* Tl2PdBr3Cl (Amm2): r²SCAN+rVV10 number of electrons in occupied 6s states per Tl atom 2.0, occupied Tl 6s band center relative to the valence band maximum -3.82 eV, number of electrons in occupied 6p states per Tl atom 0.8, number of electrons in occupied 4d states per Pd atom 8.9, occupied Pd 4d band center relative to the valence band maximum -2.14 eV, number of electrons in occupied 4p states per Br atom 5.3
* CsCe2(PO4)3 (R-3c): r²SCAN first-neighbor distance r(P–O) 1.54 Å, first-neighbor distance r(Ce–O) 2.24 Å, first-neighbor distance r(Cs–O) 3.17 Å
* tetragonal La8Mg (I4/mmm, no. 139): r²SCAN ε_1 at 633 nm -18, absorptive part ε_2 of the complex permittivity for 633 nm light 21
* monoclinic Ca3Dy2UN6 (C2/m, no. 12): r²SCAN first-neighbor distance r(U–N) 2.21 Å, first-neighbor distance r(Dy–N) 2.41 Å, first-neighbor distance r(Ca–N) 2.50 Å
* NdPtGa (Pnma): r²SCAN plasma frequency 3.56 eV, root mean square (RMS) electron velocity on the Fermi surface 4.32 ×10⁵ m/s, resistivity–mean free path product (ρλ) 18.0 ×10⁻¹⁶ Ω m², lowest Drude plasma frequency 2.92 eV, largest intraband plasma frequency 3.99 eV, best-axis ρλ 14.7 ×10⁻¹⁶ Ω m²
* cubic Ra2AcUO6 (Fm-3m, no. 225): r²SCAN+U first-neighbor distance r(U–O) 2.15 Å, first-neighbor distance r(Ac–O) 2.44 Å, first-neighbor distance r(Ra–O) 3.25 Å
* rhombohedral Cu4BiP10 (R3m, no. 160): r²SCAN abs. cross section per particle volume (small sphere in water, 400–700 nm) 8.4 μm²/μm³, abs. cross section per particle volume (small sphere in water, 700–1350 nm) 4.5 μm²/μm³
* MgNiCuGa (F-43m): r²SCAN V/N 13.1 Å³ per atom
* triclinic C12H21ClN2O (P-1, no. 2): r²SCAN+rVV10 V/N 8.4 Å³ per atom
* Y2Ag4Al3 (Fmmm): r²SCAN average net Bader charge per Y atom 1.64 e, average net Bader charge per Ag atom -0.85 e, average net Bader charge per Al atom 0.03 e
* trigonal Ir2Ga2Si (P-3m1, no. 164): r²SCAN ε_2^inter(3 eV) 14, ε_2^inter(5 eV) 9.7
* Pd3Te4 (C2/m): r²SCAN average net Bader charge per Pd atom -0.12 e, average net Bader charge per Te atom 0.09 e
* C40 MoSi2: r²SCAN mean Mo Bader volume 14.2 Å3, mean Si Bader volume 12.8 Å3
* triclinic GaSe2 (P-1, no. 2): HSE calculated minimum vertical gap between the valence and conduction bands 1.36 eV, calculated E_g (with SOC) 1.34 eV
* monoclinic Ca2CuAg (P2_1/m, no. 11): r²SCAN hyperbolic bandwidth 0.00 eV, mean imaginary part of the interband dielectric function from 800 to 2500 nm 27
* rhombohedral Ti2FeNiSb2 (R3m, no. 160): r²SCAN E_f -0.57 eV atom⁻¹
* cubic Pd3TiSe4 (P-43m, no. 215): r²SCAN+rVV10 ε_1 at 633 nm -3.8, absorptive part ε_2 of the complex permittivity for 633 nm light 3.5
* tetragonal SrMg2Sn2O7 (I4/mmm, no. 139): r²SCAN + SOC spin-orbit-induced spin splitting in the valence band 0.00 meV, valence-band spin-splitting coefficient α 0.00 eV Å, spin-orbit-induced spin splitting in the conduction band 0.00 meV, linear spin-splitting coefficient of the conduction band 0.00 eV Å
* SrZn2N2 (P-3m1): r²SCAN modulus of rigidity 83.1 GPa, E 203 GPa, transverse contraction ratio 0.22, density ρ 6.10 g/cm³, incompressibility K 122 GPa, elastic anisotropy (universal index) 0.04
* tetragonal Ta3Ga (I-4, no. 82): r²SCAN ε_2^inter(3 eV) 17, ε_2^inter(5 eV) 11
* monoclinic K2CeUN4 (P2/m, no. 10): r²SCAN shifted to the HSE06 gap refractive index (589 nm, nearly ⊥ ab plane) 2.17, refractive index n_b at 589 nm 2.69, n(589 nm) at 4° from the a axis 2.80
* hexagonal Sc2Co12B7 (P-6, no. 174): r²SCAN average net Bader charge per Sc atom 1.66 e, average net Bader charge per Co atom -0.01 e, average net Bader charge per B atom -0.45 e
* TbBi (Fm-3m): r²SCAN+rVV10 abs. cross section per particle volume (small sphere in water, 400–700 nm) 12 μm²/μm³, abs. cross section per particle volume (small sphere in water, 700–1350 nm) 4.7 μm²/μm³
* tetragonal FeRh4Zn2Sn (P4/mmm, no. 123): r²SCAN modulus of rigidity 92.1 GPa, E 240 GPa, transverse contraction ratio 0.30, density ρ 10.6 g/cm³, incompressibility K 201 GPa, elastic anisotropy (universal index) 0.28
* tetragonal Co2NiPt (P4/mmm, no. 123): r²SCAN magnitude of the spin contribution to the cobalt magnetic moment in the presence of SOC 2.11 μ_B, magnitude of the spin contribution to the nickel magnetic moment in the presence of SOC 0.85 μ_B, magnitude of the spin contribution to the platinum magnetic moment in the presence of SOC 0.38 μ_B, net spin magnetisation including spin-orbit coupling 5.11 μB per formula unit
* Zr4InBiN2 (P-6m2): r²SCAN ε_2^inter(3 eV) 13, ε_2^inter(5 eV) 8.0
* monoclinic BaRh2Si9 (C2/c, no. 15): r²SCAN E_f -0.39 eV atom⁻¹
* tetragonal ordered SrPd2Sb1.5P0.5 (P-4m2, no. 115): r²SCAN unscreened Drude plasma energy 3.99 eV, minimum Drude plasma frequency over polarization directions 2.35 eV, lowest-energy plasmon 13.82 eV, localized surface plasmon resonance quality factor −ε_1/ε_2 at 633 nm 0.90, solar absorptivity of the opaque material 39 %, visible light transmission (VLT) through a 10 nm film 54 %
* orthorhombic Sc2Mg3Hf2 (Cmmm, no. 65): r²SCAN principal EFG component V_zz at the Sc site -0.76 ×10²¹ V/m², asymmetry parameter of the electric field gradient at Sc 0.15, abs(C_Q) for Sc 4.03 MHz, highest nuclear quadrupole resonance frequency of scandium 0.861 MHz, principal EFG component V_zz at the Hf site 10.5 ×10²¹ V/m², asymmetry parameter of the electric field gradient at Hf 0.25
* Ta5VRu6 (Immm): r²SCAN C11 358 GPa, C12 178 GPa, C13 205 GPa, C22 387 GPa, C23 212 GPa, C33 362 GPa
* BaCu2Te2 (Fddd): r²SCAN+rVV10 conduction-band effective mass along a 0.42 m₀, electron effective mass along c 0.45 m₀, m_e* along b 0.84 m₀
* monoclinic Sr2Ca6Mg (C2/m, no. 12): r²SCAN principal EFG component V_zz at the Sr site -2.08 ×10²¹ V/m², asymmetry parameter of the electric field gradient at Sr 0.57, abs(C_Q) for Sr 15.3 MHz, highest nuclear quadrupole resonance frequency of strontium 2.49 MHz, principal EFG component V_zz at the Mg site -0.46 ×10²¹ V/m², asymmetry parameter of the electric field gradient at Mg 0.74